Simulation summary

r2SCAN+SOC run on Zr5Hg (space group P4/mmm), keeping the Zr5Zn lattice finished: density of states within about 0.2 eV of the Fermi energy = 1.233 states/eV per atom
LDA+U run on Y2SbO2 (space group I4/mmm) finished: density of states within about 0.2 eV of the Fermi energy = 0.132 states/eV per atom
DFT (PBEsol) run on La2NiSi (space group R3m), keeping the La2NiGa lattice finished: density of states within about 0.2 eV of the Fermi energy = 0.633 states/eV per atom, ⟨vF⟩ = 2.754 10⁵ m/s, polarization-averaged intraband plasma energy = 2.166 eV, ab-plane unscreened plasma frequency = 2.157 eV, c-axis Drude plasma frequency = 2.184 eV, mean ρ0 × λ over crystal directions = 34.37 10⁻¹⁶ Ω m²
rSCAN run on Li2CdF6 (space group Fm-3m) (remark: doubtful: a missing or small moment may come from starting with too little spin, or none) finished: density of states within about 0.2 eV of the Fermi energy = 0.713 states/eV per atom
hybrid DFT (HSE06) run on MgScPtRh (space group F-43m) (remark: doubtful) finished: density of states within about 0.2 eV of the Fermi energy = 0.295 states/eV per atom
hybrid DFT (HSE06) run on Zr4AuInN2 (space group P-6m2) finished: density of states within about 0.2 eV of the Fermi energy = 0.327 states/eV per atom
WC run on Ta2WMoP4 (space group Pmm2) finished: density of states within about 0.2 eV of the Fermi energy = 0.389 states/eV per atom
DFT (r2SCAN) run on ordered TaGe0.25Sn0.75 (space group P-43m) (remark: doubtful) finished: density of states within about 0.2 eV of the Fermi energy = 0.834 states/eV per atom
DFT (r2SCAN) run on LuNi4Ge (space group F-43m) finished: density of states within about 0.2 eV of the Fermi energy = 0.786 states/eV per atom, polarization-averaged intraband plasma energy = 3.253 eV, mean ρ0 × λ over crystal directions = 14.31 10⁻¹⁶ Ω m²
DFT (r2SCAN) run on InScAu2Si2 (space group P-6m2) finished: density of states within about 0.2 eV of the Fermi energy = 0.320 states/eV per atom
DFT (r2SCAN) run on V6RuMo (space group P4/mmm) finished: density of states within about 0.2 eV of the Fermi energy = 0.971 states/eV per atom
WC run on HfTaPt4 (space group Pmmm) finished: density of states within about 0.2 eV of the Fermi energy = 0.309 states/eV per atom
r2SCAN+D3(BJ)-ATM run on Ti2ZnN (space group R-3m) finished: density of states within about 0.2 eV of the Fermi energy = 0.600 states/eV per atom, ⟨vF⟩ = 3.098 10⁵ m/s
r2SCAN-L run on ZrTaNb2Ge2 (space group P4mm) finished: density of states within about 0.2 eV of the Fermi energy = 0.413 states/eV per atom
DFT (PBEsol) run on MgTaRu2 (space group Fm-3m) finished: density of states within about 0.2 eV of the Fermi energy = 0.745 states/eV per atom, ⟨vF⟩ = 4.116 10⁵ m/s, shear modulus (VRH average) = 98.09 GPa, Young's modulus (Voigt–Reuss–Hill average) = 255.8 GPa, single-crystal elastic constant C11 = 346.4 GPa, single-crystal elastic constant C12 = 152.7 GPa
optB88-vdW run on NbPdGe (space group P-62m) finished: density of states within about 0.2 eV of the Fermi energy = 0.888 states/eV per atom
r2SCAN+SOC run on LaAu2Si2 (space group I4/mmm) finished: density of states within about 0.2 eV of the Fermi energy = 0.269 states/eV per atom
DFT (LDA) run on HfZrCo2Zn (space group Imm2) finished: density of states within about 0.2 eV of the Fermi energy = 0.889 states/eV per atom
mBEEF run on Mo3Ir (space group Pm-3n), -1% [111] uniaxial strain finished: density of states within about 0.2 eV of the Fermi energy = 1.019 states/eV per atom, E_strain = 1.433 meV per atom, tension-positive uniaxial stress = -2.744 GPa
r2SCAN+SOC run on V4InC2Sb (space group P-6m2) finished: density of states within about 0.2 eV of the Fermi energy = 0.688 states/eV per atom
DFT (r2SCAN) run on MnCo5Ni2 (space group I4/mmm), on the lattice of MnCo5Pt2 finished: density of states within about 0.2 eV of the Fermi energy = 0.674 states/eV per atom, degree of spin polarisation around EF = -54.14 %, maximum local spin moment = 3.726 μ_B
HSEsol run on ZrPtSi2 (space group R-3m) finished: density of states within about 0.2 eV of the Fermi energy = 0.147 states/eV per atom, shear modulus (VRH average) = 68.15 GPa, Young's modulus (Voigt–Reuss–Hill average) = 180.6 GPa, single-crystal elastic constant C11 = 318.5 GPa, single-crystal elastic constant C12 = 159.7 GPa, single-crystal elastic constant C13 = 122.2 GPa
DFT (PBEsol) run on Hf4CB3 (space group Pm-3m) finished: density of states within about 0.2 eV of the Fermi energy = 0.412 states/eV per atom, shear modulus (VRH average) = 116.6 GPa, Young's modulus (Voigt–Reuss–Hill average) = 291.5 GPa, single-crystal elastic constant C11 = 436.9 GPa, single-crystal elastic constant C12 = 72.67 GPa, single-crystal elastic constant C44 = 85.87 GPa
DFT (PBEsol) run on Si4C3Ge (space group P-43m) finished: density of states within about 0.2 eV of the Fermi energy = 0.144 states/eV per atom
r2SCAN+SOC run on Zr6WPt (space group I4/mmm), at 4.5 GPa finished: density of states within about 0.2 eV of the Fermi energy = 0.967 states/eV per atom
DFT (r2SCAN) run on ordered In0.5Al1.5NAs (space group P3m1), [1-100]–[11-20] shear strain: +2.4% finished: density of states within about 0.2 eV of the Fermi energy = 0.052 states/eV per atom, E_strain = 1.099 meV per atom, τ = 0.890 GPa
DFT (r2SCAN) run on V2Ag3 (space group I4/mmm) finished: density of states within about 0.2 eV of the Fermi energy = 1.106 states/eV per atom
DFT (LDA) run on AgCu5 (space group R32), on the lattice of RhCu5 finished: density of states within about 0.2 eV of the Fermi energy = 0.320 states/eV per atom
hybrid DFT (HSE06) run on D022 VNi3, +1.6% strain along [001], no Poisson relaxation finished: density of states within about 0.2 eV of the Fermi energy = 0.367 states/eV per atom, ⟨vF⟩ = 4.483 10⁵ m/s, E_strain = 2.928 meV per atom, tension-positive uniaxial stress = 5.424 GPa
hybrid DFT (HSE06) run on InGaNBi (space group P3m1) finished: density of states within about 0.2 eV of the Fermi energy = 0.175 states/eV per atom, shear modulus (VRH average) = 14.49 GPa, Young's modulus (Voigt–Reuss–Hill average) = 38.33 GPa, single-crystal elastic constant C11 = 104.8 GPa, single-crystal elastic constant C12 = 36.29 GPa, single-crystal elastic constant C13 = 5.46 GPa
BEEF-vdW run on TaMoRuPt (space group Pmmm) finished: density of states within about 0.2 eV of the Fermi energy = 0.781 states/eV per atom, ⟨vF⟩ = 5.383 10⁵ m/s
TM run on SnTiGe2Te2 (space group P4mm) finished: density of states within about 0.2 eV of the Fermi energy = 0.419 states/eV per atom